{"formula": "FrCoFeF6", "sg": "Imma", "xc": "r2SCAN+U", "mean Bader charge on francium atoms [e]": 0.96, "mean Bader charge on cobalt atoms [e]": 1.57, "mean Bader charge on iron atoms [e]": 2.14, "mean Bader charge on fluorine atoms [e]": -0.78}
{"formula": "Ba4SrMo3O12", "sg": "Immm", "xc": "r2SCAN+U", "E_f [eV per atom]": -2.69}